DFT results

| Compound | Symmetry | Case | Theory | Remark | Result |
|---|---|---|---|---|---|
| monoclinic Pt5P2 | #15 | structure optimized with r2SCAN, axes chosen so that a > c > b | LAK + Boltzmann transport with a constant relaxation time | the same calculation in r2SCAN missed its lab check on Hall coefficients for a constant mean free path; a component's sign depends on the scattering that is assumed | low-field ordinary Hall constant at 295 K, averaged over field directions (positive if hole-like) 1.63 ×10⁻¹⁰ m³/C |
| orthorhombic platinum silicide | #62 | chemical (antisite) disorder, long-range atomic order 0.50, ordered limit 1, random limit 0 | r2SCAN on PBEsol geometries | the perfect host distorts too; the lattice partly rebuilt itself on relaxing; a cell changed shape, which a film might not allow; not fully relaxed | approximate percentage of the projected density of states at EF on Si atoms 22 %; approximate percentage of the projected density of states at EF on Pt atoms 78 % |
| Ge on Sn's site beside a vacancy of S in free-standing monolayer 1T-SnS2 | - | - | r2SCAN+rVV10 | not checked against measurements | formation energy when neutral (from diamond-structure Ge, α-Sn and α-S) 2.62 eV |
| M-phase (P21/c) ZrO2 (-111) film with 5 layers of metal ions and vacuum on both sides | - | H2O adsorbed on both faces, 4 per 44 Å² on each | r2SCAN on r2SCAN+rVV10 geometries | not checked against measurements | E_rel w.r.t. monoclinic P21/c bulk and H2O(g) at 0 K -115.6 meV per cation |
| gas-phase dissociative electron attachment e⁻ + WCl5(PMe3) → WCl4(PMe3) + Cl⁻ | - | - | PBE0-D3(BJ)//ωB97X-D3(BJ) | not checked against measurements | reaction threshold energy from thermochemistry at 0 K -0.82 eV |
| loss of one H atom from adsorbed AlHF2 to the Ir(111) surface, leaving AlF2* and H* | - | - | rev-vdW-DF2 | this method puts whole depositions too far uphill; a bond is so stretched that an adsorbate may be little more than its pieces | ΔEr (each adsorbed species calculated separately) 0.12 eV |
| CaCu5-type Pt5Sr | - | r2SCAN lattice parameters and atomic positions | r2SCAN + SOC + Boltzmann transport with a constant relaxation time | the same calculation in r2SCAN missed its lab check on Hall coefficients for a constant mean free path; the mean Hall coefficient's sign depends on the scattering that is assumed | weak-field ordinary Hall coefficient at 295 K with the magnetic field along the a axis 1.20 ×10⁻¹⁰ m³/C; low-field ordinary RH (295 K, H ∥ c) 1.97 ×10⁻¹⁰ m³/C; low-field ordinary Hall constant at 295 K, averaged over field directions (positive if hole-like) 1.45 ×10⁻¹⁰ m³/C |
| gas-phase dissociation GeF4(OMe2)⁻ (in loosely held pieces) → GeF3(OMe2) + F⁻ | - | - | ωB97M-V//ωB97X-D3(BJ) | not checked against measurements | fragmentation energy at 0 K 3.15 eV |
| pristine Mo(110) | - | ordered monolayer of the phosphonic acid C6H7O3P (R-PO(OH)2 → RPO3* + H2, R = phenyl), 3.58 molecules per square nanometre, with 1 in the computational cell | r2SCAN+rVV10 on rev-vdW-DF2 geometries | this kind of calculation missed its lab check; such changes were mostly too negative | ΔΦ -2.10 eV |
| As occupying Si sites at the coincidence-lattice interface of tetragonal WSi2(110) against Ti-terminated TiN(111) | - | interfacial solute density of one atom per 0.71 nm², 4:9 surface cells in coincidence at 0.2°, TiN side strained by 1.2% and 0.4% | r2SCAN | not checked against measurements; an idealized interface, with no sites tried inside the TiN; the conductor would break within itself first | E_seg at the TiN fracture surface vs. a bulk WSi2 substitutional site (negative = bound) -2.29 eV |
| MoSi2 | I4/mmm | free-standing 1.17 nm thick (001) film, 9 atomic layers, both faces Si-terminated and cut 1.29 Å above the next Mo layer | PBEsol on rescaled r2SCAN geometries | - | N(EF) 0.194 states/(eV atom) |
| Σ25 (534)[11-2] symmetric tilt grain boundary in rock-salt TiN | - | - | r2SCAN | - | shortest N–N interatomic distance 2.37 Å; closest N-Ti approach 1.97 Å; shortest Ti–Ti interatomic distance 2.47 Å |
| amorphous Si4O5N2 | - | one Ar atom, at one cell's bottleneck, in a ring of 6 Si, 3 N and 3 O atoms, centred 2.01 Å from the nearest atom of the undisturbed glass, closest contact Ar to O 2.62 Å | r2SCAN+rVV10 | a learned potential made the glass | length of the diffusive jump over the energy barrier 6.0 Å; largest net host-atom displacement for the hop across the barrier 0.5 Å; migration energy Em for that individual jump from its shallower side, computed with coarser settings 0.95 eV; hopping barrier for that one jump from its deeper minimum, using coarser settings 1.43 eV |
| Si0.5Ge0.5(100)(2×1) at 1 ML H coverage (one H on each dimer atom) | - | reaction SiH4 → SiH3* + H* (opening one of the surface's Si-Ge bonds), lateral cell area: 1.22 nm² | ωB97M-V//r2SCAN+rVV10 | r2SCAN+rVV10 missed its lab check on barriers; one random arrangement of the alloy | activation barrier from the adsorbed state 2.22 eV; transition-state level, with the zero of energy at the separated reactants 1.94 eV |
| (0001) face of beta-Si3N4 carrying 6.0 NH2 and 6.0 NH groups per square nanometer | - | etch step (*N)SnF3 + H2O(g) → *NH + SnF3(OH)(g) (H2O breaking the last Sn-N back bond; once the site has reacted with 2 HF; Sn in place of the reacting Si atom; the site also has a dative bond to *NH; the site also has a dative bond to *NH2), periodic slab with a lateral area of 1.50 nm² | transition-state theory on RPBE//r2SCAN+rVV10 | r2SCAN+rVV10 missed its lab check on barriers; the products lie above the transition state | log10 of the reaction rate per free site in s⁻¹ from the gas phase at 1 Torr and 25 °C -16.2; log10 of the reaction rate per free site in s⁻¹ from the gas phase at 1 Torr and 250 °C -8.4; log10 of the reaction rate per free site in s⁻¹ from the gas phase at 1 Torr and 600 °C -4.0; log10 of the elementary-step rate constant in s⁻¹ from the adsorbed state at T = 25 °C -8.5 |
| reactant complex of the gas-phase protolysis Ir(MeCp)(chd) + HCl → Ir(chd)Cl + MeCpH | - | singlet; MeCpH: 1-methylcyclopentadiene, chd: 1,3-cyclohexadiene | ωB97X-D3(BJ) | - | Ir–C separation for the bond that undergoes scission in the reaction 2.18 Å; bond order (Mayer) of the Ir–C bond broken on going from reactants to products 2.10; H–Cl separation for the bond that undergoes scission in the reaction 1.30 Å; bond order (Mayer) of the H–Cl bond broken on going from reactants to products 0.90; separation of the iridium and chlorine atoms between which the reaction forms a bond 3.83 Å; Mayer bond index of the Ir-Cl bond that the reaction creates 0.03 |